Calculated properties

Compound & System & Functional & Remark & Result \\
\hline
In-Ga-Zn oxide (amorphous, 2:2:1 metal atomic ratio) & hydroxyl's O at interstitial H (charge +1) & r2SCAN with half a core hole & such values missed their lab check; a learned potential made the glass; some sites include a lasting rearrangement of the glass & normalized first moment of the O K-edge absorption spectrum over 528–548 eV (1 eV broadening, calibrated to the measured ZnO peak, 33-site average) 540.13 eV; centre of gravity of the oxygen K-edge X-ray absorption from 528 to 548 eV, with 1 eV broadening and the energy scale set by the measured ZnO peak, smallest of 33 site values 539.63 eV; centre of gravity of the oxygen K-edge X-ray absorption from 528 to 548 eV, with 1 eV broadening and the energy scale set by the measured ZnO peak, largest of 33 site values 540.89 eV; 1-standard-deviation spread in the center of gravity of the O K-edge absorption spectrum over 33 sites 0.31 eV; 3-site mean of the normalised first moment M$_1$/M$_0$ of the O K-edge XAS for absorbers bonded to 2 Ga (528–548 eV integration window, 1 eV broadening, calibrated against the measured ZnO peak) 540.55 eV \\
low-density a-InGaZnO$_4$ (ρ = 5.53 g/cm³) & random O atom, no defects & r2SCAN with half a core hole & such values missed their lab check; a learned potential made the glass & E$_{centroid}$ (O K-edge XAS, 528–548 eV, 1 eV broadening, calibrated to expt. ZnO peak, avg. of the 5 sites bonded to 2 Ga + 1 Zn) 539.14 eV; E$_{centroid}$ (O K-edge XAS, 528–548 eV, 1 eV broadening, calibrated to expt. ZnO peak, avg. of the 5 sites bonded to 1 Ga + 2 Zn) 539.05 eV; E$_{centroid}$ (O K-edge XAS, 528–548 eV, 1 eV broadening, calibrated to expt. ZnO peak, avg. of the 4 sites bonded to 1 Ga + 3 Zn) 538.92 eV; center of gravity of the O K-edge absorption from 528 to 548 eV (mean of the 5 sites coordinated to 2 In, 1 Ga and 1 Zn, with 1 eV broadening, energy scale calibrated to the measured ZnO peak) 538.71 eV; E$_{centroid}$ (O K-edge XAS, 528–548 eV, 1 eV broadening, calibrated to expt. ZnO peak, avg. of the 5 sites bonded to 2 In + 2 Zn) 538.52 eV \\
In-Ga-Zn oxide (amorphous, 1:4:1 metal atomic ratio) & O atom (of those within 4 Å) whose 1s level changes most at an O vacancy (charge +2) & r2SCAN with a full core hole & such values missed their lab check; a learned potential made the glass; most sites include a lasting rearrangement of the glass & E$_{centroid}$ (O K-edge XAS, 528–548 eV, 1 eV broadening, calibrated to expt. ZnO peak, avg. of the 5 sites bonded to 1 In + 2 Ga) 538.62 eV; center of gravity of the O K-edge absorption from 528 to 548 eV (mean of the 3 sites coordinated to 1 In, 1 Ga and 1 Zn, with 1 eV broadening, energy scale calibrated to the measured ZnO peak) 538.48 eV; mean change in the oxygen K-edge X-ray absorption onset energy of the same atom on introducing the defect (34 sites) -0.17 eV; minimum signed shift among 34 sites of the O K-edge NEXAFS onset from that of the same atom in the defect-free cell -1.35 eV; O K-edge XANES onset shift vs. the same atom without the defect (max of 34 sites) 0.57 eV; site-to-site variation in the shift of the oxygen K-edge onset (1σ, 34 sites) 0.48 eV \\
In-Ga-Zn oxide (amorphous, 1:2:1 metal atomic ratio) & O atom (of those within 4 Å) whose 1s level changes most at an O vacancy (charge +2) & r2SCAN with a full core hole & such values missed their lab check; a learned potential made the glass; some sites aren't minima in HSE06; some sites include a lasting rearrangement of the glass & E$_{centroid}$ (O K-edge XAS, 528–548 eV, 1 eV broadening, calibrated to expt. ZnO peak, avg. of the 3 sites bonded to 1 In + 2 Ga) 538.39 eV; center of gravity of the O K-edge absorption from 528 to 548 eV (mean of the 4 sites coordinated to 1 In, 2 Ga and 1 Zn, with 1 eV broadening, energy scale calibrated to the measured ZnO peak) 538.41 eV; mean change in the oxygen K-edge X-ray absorption onset energy of the same atom on introducing the defect (34 sites) -0.22 eV; minimum signed shift among 34 sites of the O K-edge NEXAFS onset from that of the same atom in the defect-free cell -1.73 eV; O K-edge XANES onset shift vs. the same atom without the defect (max of 34 sites) 0.51 eV; site-to-site variation in the shift of the oxygen K-edge onset (1σ, 34 sites) 0.44 eV \\